DFT results

Task: estimate the r2SCAN+rVV10 result for ZnAl2TaS6 (Cm).
Answer: V/N 18 A^3/atom

Task: estimate the r2SCAN result for Ge3Se4 (P-3).
Answer: magnetic moment 0.0 Bohr magnetons per atom

Q: What does r2SCAN give for Sm2MoMn3Ge4 (C222)?
A: The ΔH_f is -0.6 eV/atom.

Task: estimate the PBEsol+DMFT at 600 K with a fixed double counting, paramagnetic result for Sr7CoRh2 (Cmc21) (double counting: fixed, bands: pbesol, kelvin: 600).
Answer: paramagnetic DMFT band gap 0.0 eV, m*/m_band (DMFT) 4.27, Sommerfeld coefficient γ per formula unit from DMFT 135.1 mJ/(mol K²), largest long-time local moment (z component, paramagnetic DMFT) 1.62 Bohr magnetons and maximum instantaneous local moment along a single axis (DMFT) 1.78 Bohr magnetons

Q: What does a test of r2SCAN+U's magnetic order (no splitting calculated) give for Sr3V5O12 (Ia-3d) (remark: not an altermagnet)?
A: The mean AM spin splitting at the HSE06 level is 0.000 eV.

Q: What does r2SCAN+U give for NiOsO4 (I41md)?
A: The bulk elastic modulus is 193 GPa.

Task: estimate the r2SCAN+rVV10 result for a (111)-oriented surface of Rb2KI2 (P4/nmm).
Answer: E_surf 0.2 J/m2

Q: What does r2SCAN+U+rVV10 give for TlNiInI6 (P-1)?
A: The V/N is 41 A^3/atom.

Task: estimate the r2SCAN result for GaMo3N5 (Cmcm).
Answer: density 7.60 g cm⁻³, decomposition energy ΔE_d (compound minus competing phases) 125 meV per atom, cohesive energy E_c 5.31 eV/atom and electronic DOS g(E_F) 0.07 per eV per atom

Q: What does r2SCAN give for Ni2Pd4Ag (I4/mmm)?
A: The V/N is 14 A^3/atom.

Task: estimate the r2SCAN+rVV10 result for In2SbSe5 (Pm).
Answer: ΔH_f -0.5 eV/atom

Q: What does PBEsol give for NaMgTiTaO6 (P21)?
A: The density is 5.81 g cm⁻³ and the decomposition energy ΔE_d (compound minus competing phases) is 66 meV per atom.

Task: estimate the r2SCAN result for LaCuZrN2 (P4/nmm).
Answer: ΔH_f -1.3 eV/atom

Task: estimate the PBEsol result for Sr3Ti2VN6 (Pmmn).
Answer: bulk elastic modulus 127 GPa

Q: What does r2SCAN+rVV10 give for ZrV2S5 (P-1)?
A: The ΔH_f is -1.4 eV/atom.

Task: estimate the r2SCAN+rVV10 result for ScSiBi4 (C2/m).
Answer: density 8.77 g cm⁻³, decomposition energy ΔE_d (compound minus competing phases) 119 meV per atom, cohesive energy E_c 3.38 eV/atom and electronic DOS g(E_F) 0.43 per eV per atom

Q: What does G0W0 from HSE06 with spin-orbit coupling give for CaSn3 (Pm-3m) (start: HSE06)?
A: The energy margin of the topological classification (G0W0) is 0.67 eV.

Q: What does r2SCAN give for Pd4In3Ge (Im-3m)?
A: The bulk elastic modulus is 128 GPa.

Task: estimate the r2SCAN result for a (121)-oriented surface of Fe9Co4 (I4/m).
Answer: work function Φ 4.3 eV

Task: estimate the r2SCAN result for trimanganese carbide (Mn3C) (P6_322).
Answer: V/N 12 A^3/atom

Q: What does r2SCAN give for the (210) surface of Ti4Mn2InSn (P-4m2)?
A: The E_surf is 1.6 J/m2.

Q: What does rev-vdW-DF2 give for Bi2Sb2Te3 (R-3m)?
A: The density is 7.35 g cm⁻³, the decomposition energy ΔE_d (compound minus competing phases) is 5 meV per atom and the electronic DOS g(E_F) is 0.02 per eV per atom.

Task: estimate the r2SCAN result for Rb4KBaMg8Ga8(NO)F48·2H2O (P1).
Answer: ΔH_f -3.1 eV/atom

Task: estimate the r2SCAN+rVV10 result for Fe3VS4 (P6_3mc).
Answer: bulk elastic modulus 93 GPa

Q: What does r2SCAN give for iron monosilicide (FeSi) (P4/mmm)?
A: The computed VBM–CBM gap is 0.0 eV.
In the lab, FeSi (B20, P213) shows a band gap of 0.06 eV (approximate value).

Task: estimate the r2SCAN+rVV10 result for Bi2PtO6 (P321).
Answer: magnetic moment 0.0 Bohr magnetons per atom

Task: estimate the r2SCAN result for K2Ba3Ta2Re2O13 (Cmcm).
Answer: magnetic moment 0.0 Bohr magnetons per atom

Q: What does r2SCAN give for FeNiSbAs (P21/m)?
A: The bulk elastic modulus is 96 GPa.

Q: What does r2SCAN give for YFe3Si2 (P6_3/mmc)?
A: The V/N is 15 A^3/atom.

Q: What does r2SCAN+rVV10 give for WOSe (P312)?
A: The ΔH_f is -1.3 eV/atom.

Q: What does r2SCAN+U give for MgMnScO4 (R-3m) (remark: the magnetic order is undecided)?
A: The maximum atomic magnetic moment μ_max is 3.21 Bohr magnetons and the net magnetization is 0.00 T.

Task: estimate the r2SCAN result for a (102)-oriented surface of ZrMn2Fe6 (I4_1/amd).
Answer: E_surf 2.2 J/m2